Computed values

- one CO molecule on free-standing monolayer h-BN with a ten-atom hole (two fused rings) whose 8 rim atoms each carry one H, the relaxed defect's two sides differ, and one is called the upper, in its physisorption well on the upper side: r2SCAN+rVV10 O-C bond length in the molecule 1.135 Å, maximum displacement of the membrane atoms 0.23 Å, total m$_{spin}$ 0.00 μ_B
- reaction Ti(HN(CH3)2)(NH2)(Cp)* → Ti(NH2)(Cp)* + HN(CH3)2* on N/Ti-terminated TiN(100): harmonic transition-state theory on optB88-vdW//rev-vdW-DF2 (remark: the same calculation in rev-vdW-DF2 missed its lab check on barriers) log10 k$_f$(200 °C) in s⁻¹ 11.4, log10 k$_f$(300 °C) in s⁻¹ 11.8, log10 k$_f$(400 °C) in s⁻¹ 12.1, log10 of the reverse rate constant in s⁻¹ at 300 °C, per site at unit coverages 7.3
- B substituting for Si at the Σ5 (310)[001] symmetric tilt grain boundary in fluorite CoSi2, one solute atom per 0.89 nm²: RPBE (remark: not checked against measurements; the host has moments that may be an artifact; the fracture surfaces are metastable) Rice-Wang change in cleavage work per impurity atom (negative when embrittling), impurity at its minimum-energy site on either cleaved surface -0.15 eV
- adsorbed H$_2$S on Si(111):OH with every surface Si site bearing one OH, coverage 0.87 per nm², intact: ωB97M-V//r2SCAN+rVV10 (remark: not checked against measurements; an idealized termination) E$_{ad}$ (negative values indicate attraction to the surface) -0.37 eV
- O interstitial in an amorphous Ga-Zn mixed oxide (Ga:Zn = 5:1 by moles of metal), at a site where it rests at charge 0 as a peroxide ion, with O bonded to Zn at 2.05 Å, Ga at 2.11 Å, Ga at 2.34 Å, and O bonded to Ga at 1.83 Å, Fermi level at the conduction band minimum, against ½O2: DFT-HSE06 (remark: a learned potential made the glass; not checked against measurements, and a related check on crystals missed; a single hole may be bound too weakly; one site in one model) formation energy of the defect in the -1 charge state -0.19 eV
- N dangling bond (backed by two Si) with added H near the interface of SiO2 on Si3N4, 6.0 Å into the amorphous Si3N4 from interface 2: DFT-HSE06 (remark: one site in one model; a lower structure may be missing; not checked against measurements) ΔE$_{pass}$ relative to H$_2$ molecules, E$_F$ at mid-gap of a-Si$_3$N$_4$ (negative = exothermic) -1.81 eV
- interstitial Se inside the layer in free-standing monolayer GaSe: dielectric-dependent range-separated hybrid r2SCAN (remark: a charge is only barely stable) lowest-energy charge state for a mid-gap Fermi level 0.00 e, upper limit of the stable charge-state range 1 e, minimum stable defect charge q$_{min}$ -2 e
- amorphous In-Zn oxide (In:Zn = 1:3), Zn atom (bonded to 4 O at 1.93 to 2.04 Å), defect-free, quenched sample 3: DFT-r2SCAN (remark: such values missed their lab check; a learned potential made the glass) C_Q(⁶⁷Zn) 23.1 MHz, electric field gradient asymmetry parameter 0.46
- CCHC on Ru(0001) with 3.9 preadsorbed CO per nm², 1.02 nm² cell: RPBE//rev-vdW-DF2 (remark: the same calculation in rev-vdW-DF2 missed its lab check on clean surfaces) formation energy ΔE$_f$ with respect to gaseous CH$_4$ and H$_2$ 4.64 eV, ΔE$_{ads}$ relative to the clean surface (positive = weaker adsorption) 0.34 eV
- low-density a-InGaZnO$_4$ model with ρ = 5.53 g·cm⁻³, O atom (neighbours Ga at 1.87 Å (which has 4 O), Zn at 1.88 Å (4 O), Ga at 2.07 Å (5 O), Zn at 2.20 Å (4 O)), defect-free, quenched sample 2, 1 eV broadening, energy scale calibrated to ZnO's measured peak: LAK with a full core hole on r2SCAN geometries (remark: not checked against measurements; a learned potential made the glass) maximum cross-section σ$_{max}$ of the 1st of 2 O K-edge absorption peaks 1.24 Mb, σ$_{abs}$ at O K-edge peak 2 of 2 0.54 Mb
- gaseous SeH, name: selenium monohydride: ωB97X-D3(BJ) zero point energy (ZPE) 0.154 eV, ω$_e$ 2482 cm-1
- gas-phase dissociative ionization e⁻ + C6H5F → Ph⁺ + F + 2 e⁻, parent molecule: fluorobenzene: r2SCAN-D4//ωB97X-D3(BJ) 0 K thermochemical threshold energy 13.55 eV
- bare W(110), reaction [C2H3O2]* + HfCp(OMe)3 → OMe* + [C2H3O2]Hf(C5H5)(OMe)2* (HfCp(OMe)3 = (cyclopentadienyl)trimethoxohafnium) at a full inhibitor layer of acetic acid (bound by AcOH → C2H3O2* + ½ H2; 7.4 per nm²), less one molecule per cell,, 1.48 nm² cell, gas at 10 Pa: transition-state theory on optB88-vdW//r2SCAN+rVV10 (remark: not checked against measurements; from a constrained structure, not a true saddle; with estimated vibrations) log10 of the surface reaction rate constant relative to the adsorbed state, k in s⁻¹, T = 250 °C -38.0
- hafnium silicate (No. 141), point defect Na$_{\mathrm{i}}$: DFT-r2SCAN net atomic charge of Na from Bader analysis, defect charge state +1 0.83 e
- tBuNH2 adsorbed on bare Mo(110), coverage 0.89 per nm², intact: r2SCAN+rVV10 total Bader charge summed over the adsorbate atoms, net of nuclear charge 0.01 e, ΔΦ$_{ads}$ -1.18 eV
- beryllium-doped HfO$_2$ in the polar Pca2_1 phase, Be on 3.12% of cation sites with compensating V_O on 1.56% of O sites, (001) film at 0% biaxial strain, one quasi-random Hf31BeO63 cell: r2SCAN+rVV10 mass density ρ 10.260 g/cm³, effective polar-mode frequency 309 cm-1
- free pair of neutral gallium and yttrium atoms, lowest electronic state found, classical scattering by the repulsive part of the potential, by centre-of-mass energy: scalar-relativistic r2SCAN (remark: not checked against measurements) momentum-transfer cross section at 100 eV 4.27 Å², momentum-transfer cross section at 300 eV 2.59 Å², momentum-transfer cross section at 1000 eV 1.42 Å², momentum-transfer cross section at 3000 eV 0.752 Å²
- free-standing HfO$_2$ slab (parent phase: polar orthorhombic Pca21, orientation: (111), cation layers: 5), polar axis c, with 1 × (OH⁻ added on the positive face and H⁺ added on the negative face) per 45 Å² cell: r2SCAN+rVV10 (remark: not checked against measurements) mean metal–OH distance for OH bonded to 2 metal atoms at the negative polar face 2.19 Å, avg. Bader partial charge of OH (bound to 2 cations, negative polar surface) -0.70 e
- cyclo[CH$_2$CH$_2$CH$_2$CHCH]* → cyclo[CH$_2$CH$_2$CHCHCH]* + H* on Si-terminated C54-TiSi$_2$(111): RPBE//rev-vdW-DF2 transition-state energy relative to the gas-phase reactant 1.30 eV
- the gas-phase dissociative electron attachment e⁻ + InH2(SiMe3) → InH(SiMe3)⁻ + H: ωB97M-V//ωB97X-D3(BJ) (remark: not checked against measurements) 0 K thermochemical threshold energy 1.60 eV
- the reaction MoO2Br2(g) + 3 SiH3CH3(g) → MoSi2(s) + SiBr2(g) + 2 CO(g) + 15/2 H2(g) + CH3(g): rev-vdW-DF2 (remark: this method missed its lab check, putting depositions too far uphill) reaction energy without zero-point or thermal corrections 5.83 eV, reaction Gibbs energy at 200 °C with all gaseous species at partial pressures of 1 bar 0.64 eV, reaction Gibbs energy at 300 °C with all gaseous species at partial pressures of 1 bar -0.25 eV, reaction Gibbs energy at 400 °C with all gaseous species at partial pressures of 1 bar -1.16 eV
- bare RuAl (110) substrate, surface Al atom (bonded to 6 Ru and 3 Al, and to In of the adsorbate; 0.2 Å below the adsorbate-free surface's top heavy atom) beside intact adsorbed InMe3, coverage 1.00 per nm²: RPBE ΔSCF on r2SCAN+rVV10 geometries (remark: its lab check passed, but had no case like this; at best metastable, as a reacted form is lower) aluminum 2p3/2 core-electron binding energy shift (ΔCEBE) from the same level in the substrate -0.05 eV
- β-Si3N4(0001) with 6.0 NH2 and 6.0 NH per nm², after adsorbing 4.0 HF per nm², 1.50 nm² cell: r2SCAN+rVV10 mean Bader charge before the modification, lifted surface N bonded to 1 H of the added atoms -1.57 e, ⟨q$_{Bader}$⟩ after modification, lifted surface N bonded to 1 added H -1.11 e
- Si0.5Ge0.5(100)-(2×1), with one H on each dimer atom, etch step (*Ge)2GeF2 + HF(g) → (*Ge)GeF3 + *GeH (HF breaking the Ge-Ge back bond; once the site has reacted with 1 HF), 1.22 nm² cell: transition-state theory on rev-vdW-DF2//r2SCAN+rVV10 (remark: r2SCAN+rVV10 missed its lab check on barriers; one random arrangement of the alloy) common logarithm of the reaction frequency per free site in s⁻¹ at 25 °C, gas supplied at 1 Torr -18.5, common logarithm of the reaction frequency per free site in s⁻¹ at 250 °C, gas supplied at 1 Torr -9.2, common logarithm of the reaction frequency per free site in s⁻¹ at 600 °C, gas supplied at 1 Torr -4.2, log10 of the kinetic constant in s⁻¹ for the adsorbed molecule passing over the barrier at 25 °C -15.0, log10 of the kinetic constant in s⁻¹ for the adsorbed molecule passing over the barrier at 250 °C -3.2, log10 of the kinetic constant in s⁻¹ for the adsorbed molecule passing over the barrier at 600 °C 3.2